## reaction Ti(N(CH3)2)3Cp(g) + SiH4(g) → TiSi(s) + 3 CH3NCH2(g) + 5/2 C2H4(g) + H2(g)
rev-vdW-DF2 results
remark: this method missed its lab check, putting depositions too far uphill
E_elec(products) − E_elec(reactants): 4.09 eV
free energy of reaction, ΔGr, at 200 °C and a partial pressure of 1 bar for each gas: 0.47 eV
free energy of reaction, ΔGr, at 300 °C and a partial pressure of 1 bar for each gas: -0.23 eV
free energy of reaction, ΔGr, at 400 °C and a partial pressure of 1 bar for each gas: -0.92 eV

## conversion of RhF6(g) + 3/2 Al(CH3)3(g) to Rh(s) + 3/4 Al(CH3)2F(g) + 3/4 AlF3(g) + 3 CH3F(g)
RPBE//rev-vdW-DF2 results
remark: this method missed its lab check, putting depositions too far uphill
E_elec(products) − E_elec(reactants): -9.49 eV
free energy of reaction, ΔGr, at 200 °C and a partial pressure of 1 bar for each gas: -10.59 eV
free energy of reaction, ΔGr, at 300 °C and a partial pressure of 1 bar for each gas: -10.84 eV
free energy of reaction, ΔGr, at 400 °C and a partial pressure of 1 bar for each gas: -11.07 eV

## reaction CoCp2(g) + 10/3 SiH2Cl2(g) → CoSi2(s) + 2/3 CpH(g) + 4/3 SiHCl3(g) + 10/3 C2H2(g) + H2(g) + 8/3 HCl(g)
rev-vdW-DF2 results
remark: this method missed its lab check, putting depositions too far uphill
E_elec(products) − E_elec(reactants): 6.92 eV
free energy of reaction, ΔGr, at 200 °C and a partial pressure of 1 bar for each gas: 3.48 eV
free energy of reaction, ΔGr, at 300 °C and a partial pressure of 1 bar for each gas: 2.83 eV
free energy of reaction, ΔGr, at 400 °C and a partial pressure of 1 bar for each gas: 2.18 eV

## the reaction Hf(CH3)2Cp2(g) + SiH3N(CH3)2(g) → HfSi(s) + 2 CpH(g) + HN(CH3)2(g) + 1/2 C2H4(g) + CH4(g)
r2SCAN+rVV10//rev-vdW-DF2 results
remark: this method missed its lab check, putting depositions too far uphill
E_elec(products) − E_elec(reactants): 0.94 eV
free energy of reaction, ΔGr, at 200 °C and a partial pressure of 1 bar for each gas: -0.56 eV
free energy of reaction, ΔGr, at 300 °C and a partial pressure of 1 bar for each gas: -0.90 eV
free energy of reaction, ΔGr, at 400 °C and a partial pressure of 1 bar for each gas: -1.22 eV